We ran r²SCAN on GaMn$_2$B$_2$ (Cmmm) and found that its bulk modulus is 137 GPa.
When NiSrBa (C2/m) is calculated with r2SCAN+rVV10, the hydrostatic bulk modulus is 12.5 GPa.
We ran r²SCAN on Ag$_2$AcPbF$_8$ (P-1) and found that its site moments (Ag) is 0.32 μB.
We ran r²SCAN on PtLa$_4$Si$_3$ (Pmm2) and found that its calculated band gap with spin-orbit coupling is 0.00 eV.
We ran r2SCAN+U on Ni$_2$MgO$_4$ (I4$_1$/a) and found that its site moments (Ni) is 0.97 μB.
We ran r2SCAN+rVV10 on SnTl$_2$K$_2$Br$_6$ (C2/m) and found that its hole mass (along [101]) is 0.67 m_e, its hole mass (along b) is 4.6 m_e and its hole mass (at 2° from [10−1]) is 33 m_e.
When InTl$_4$SbCl$_{12}$ (P4/mmm) is calculated with r2SCAN+rVV10, the electron density of states mass is 0.73 m_e, the effective density of conduction states at 300 K is 1.6e+19 per cm³, the distance to the next conduction band is 2.66 eV, the hole mass is 2.0 m_e, the hole density of states mass is 4.2 m_e and the effective density of valence states at 300 K is 2.2e+20 per cm³.
When dicesium disulfide (Immm) is calculated with r2SCAN+rVV10, the electrons per atom (filled shells, Cs 5p) is 6.0, the band centre from the valence band top (filled shells, Cs 5p) is -8.62 eV, the electrons per atom (filled shells, S 3p) is 4.9 and the band centre from the valence band top (filled shells, S 3p) is -2.19 eV.
We ran r²SCAN on Np$_2$SrK$_2$O$_7$ (I4/mmm) and found that its electron mass (in the ab plane) is 1.6 m_e.
When SrMnPtO6 (P312) is calculated with r²SCAN, the energy above hull is 73 meV/atom, the cohesive energy is 4.68 eV/atom, the density is 6.01 g/cm³ and the formation energy with spin-orbit coupling is -1.614 eV/atom.
When InHgTlF$_2$ (P2$_1$/m) is calculated with r2SCAN+rVV10, the energy above hull is 91 meV/atom, the cohesive energy is 2.97 eV/atom, the density is 8.35 g/cm³ and the formation energy with spin-orbit coupling is -1.431 eV/atom.
We ran r²SCAN on Ti3Cu3O (Fd-3m) and found that its plasma frequency is 2.63 eV, its rms Fermi velocity is 2.32 ×10⁵ m/s, its resistivity times mean free path is 17.9 ×10⁻¹⁶ Ω m² and its spin polarisation of current is 8 %.
We ran r²SCAN on Ga$_2$Zn$_7$Mg$_3$ (R-3m) and found that its states at the Fermi level per eV per atom of its element (Zn 3d) is 0.010, its states at the Fermi level per eV per atom of its element (Ga 4s) is 0.12 and its states at the Fermi level per eV per atom of its element (Ga 4p) is 0.29.
We ran r²SCAN on GaZr$_{10}$Sb$_6$ (P-31m) and found that its reflectance (450 nm) is 45 %, its reflectance (550 nm) is 49 %, its reflectance (633 nm) is 52 % and its reflectance (650 nm) is 52 %.
When Hf$_5$B$_6$ (Cmmm) is calculated with r²SCAN, the elastic constant (C44) is 203 GPa, the elastic constant (C55) is 221 GPa and the elastic constant (C66) is 204 GPa.
When Eu(H2SO4)2(HSO4)2 (P-1) is calculated with r2SCAN+rVV10, the distance to the next valence band of its spin is 0.01 eV.
We ran r²SCAN on PtIr$_5$ (Cmmm) and found that its mean interband ε2 from 800 to 2500 nm is 77.
We ran r²SCAN on Ti3Ir2Au3 (P-62m) and found that its electrons per atom (filled shells, Ti 3d) is 2.9, its band centre from the Fermi level (filled shells, Ti 3d) is -2.48 eV, its electrons per atom (filled shells, Ir 5d) is 8.0, its band centre from the Fermi level (filled shells, Ir 5d) is -3.39 eV, its electrons per atom (filled shells, Au 5d) is 9.6 and its band centre from the Fermi level (filled shells, Au 5d) is -4.99 eV.
We ran r²SCAN on Sr2Rh2CuGe3 (Amm2) and found that its elastic constant (C44) is 53.0 GPa, its elastic constant (C55) is 49.3 GPa and its elastic constant (C66) is 61.9 GPa.
When Pd$_4$Sr$_3$Ba$_3$ (Amm2) is calculated with r²SCAN, the volume is 32.4 Å³ per atom.
We ran r²SCAN on HgCeLaO$_2$ (I4mm) and found that its interband ε2 (0.5 eV) is 31, its interband ε2 (0.75 eV) is 23, its interband ε2 (1 eV) is 13, its interband ε2 (1.25 eV) is 7.0, its interband ε2 (1.5 eV) is 4.1 and its interband ε2 (2 eV) is 3.9.
We ran r²SCAN on Zn$_4$Sc$_3$Ge$_2$ (P-62m) and found that its formation energy is -0.62 eV per atom.
We ran r²SCAN on BeRu$_2$V (P4/mmm) and found that its mean Bader charge (V) is 1.18 e, its mean Bader charge (Ru) is -1.33 e and its mean Bader charge (Be) is 1.47 e.
When C12H17NO4S (P21) is calculated with r2SCAN+rVV10, the hole mass (along b) is 7.7 m_e and the hole mass (at 2° from a) is 8.2 m_e.